DFT results

| Crystal | Space group | System | Method | Average outward movement of the atoms coordinating the defect site [Å] | Displacement d_max of the most displaced host atom [Å] |
|---|---|---|---|---|---|
| MnPt₇ | I4/mmm | neutral V_{Pt} defect (site 1 of 3), 32-atom simulation cell | r²SCAN | -0.062 | 0.065 |
| CoIrF₆ | R-3 | neutral V_{F} defect, 32-atom simulation cell | r²SCAN | 0.074 | 0.180 |
| Ca2YCu9 | C2/m | neutral Ca vacancy, 36-atom cell | r²SCAN | -0.037 | 0.495 |
| ordered Cd₀.₈₇₅Zn₀.₁₂₅S₀.₇₅Se₀.₂₅ | P3m1 | neutral V_{Se} defect (next to 4 Cd), 48-atom simulation cell | r²SCAN | -0.534 | 0.541 |
| Rb2NaNbOF5 | I4mm | neutral F vacancy (2-fold site), 30-atom cell | r²SCAN | 0.200 | 0.225 |
| AgCrTiS₄ | I2₁2₁2₁ | neutral V_{Ag} defect, 28-atom simulation cell | GGA-PBEsol | -0.131 | 0.292 |
| Sc₂Pt₃Al | R-3m | neutral Al_{Pt} defect, 24-atom simulation cell | r²SCAN | -0.004 | 0.186 |
| ZrTaMo₁₄ | Cmmm | neutral V_{Mo} defect (site 1 of 6), 32-atom simulation cell | r²SCAN | -0.024 | 0.042 |
| Pt₄Cu₂Al₉ | P-1 | neutral V_{Al} defect (next to 6 Al and 5 Pt), 30-atom simulation cell | r²SCAN | -0.052 | 0.253 |
| La₂Ir₃CuP₄ | P-4m2 | neutral V_{La} defect, 30-atom simulation cell | GGA-PBEsol | -0.030 | 0.146 |
| Zn₃Ga₂Ge₃N₈ | P-4 | neutral V_{Ga} defect (site 2 of 2), 32-atom simulation cell | r²SCAN | 0.174 | 0.178 |
| Ga₂Al₆N₇P | P3m1 | neutral Al_{Ga} defect (next to 4 N), 48-atom simulation cell | r²SCAN | -0.055 | 0.057 |
| MnCoGa₂ | I4/mmm | neutral V_{Mn} defect, 32-atom simulation cell | GGA-PBEsol | -0.037 | 0.095 |
| Sn₂Si₆C₅Ge₃ | Pm | neutral V_{Ge} defect (site 3 of 3), 32-atom simulation cell | r²SCAN | -0.284 | 0.386 |
| Fe₄CoAl₅ | P4/mmm | neutral V_{Al} defect (site 2 of 3), 40-atom simulation cell | r²SCAN | -0.142 | 0.264 |
| Ba₂CuTeO₆ | C2/m | neutral V_{Te} defect (site 1 of 2), 40-atom simulation cell | r²SCAN | 0.309 | 0.537 |
| Mn2Rh3Ge | P-3m1 | neutral Rh-on-Ge antisite, 36-atom cell | GGA-PBEsol | 0.103 | 0.110 |
| ordered Mg₀.₂₅Cd₀.₇₅O | Cmmm | neutral V_{Mg} defect, 32-atom simulation cell | r²SCAN | 0.252 | 0.254 |
| CaCu₃O₄ | Pm-3n | neutral V_{O} defect, 32-atom simulation cell | r²SCAN | 0.040 | 0.140 |
| SrCa₂YSe₄ | P2/m | neutral Sr_{Ca} defect (site 2 of 2), 32-atom simulation cell | r²SCAN | 0.069 | 0.074 |
| Pd₆CuGa | P4/mmm | neutral Ga_{Cu} defect, 32-atom simulation cell | r²SCAN | -0.001 | 0.010 |
| WRu3Si2 | P4/mmm | neutral W vacancy, 24-atom cell | r²SCAN | -0.035 | 0.112 |
| Co5Pd3 | I4/mmm | neutral Pd vacancy (next to 10 Co and 2 Pd), 32-atom cell | GGA-PBEsol | -0.071 | 0.092 |
| V₄CrCo | P4/mmm | neutral Co_{Cr} defect, 24-atom simulation cell | r²SCAN | 0.015 | 0.028 |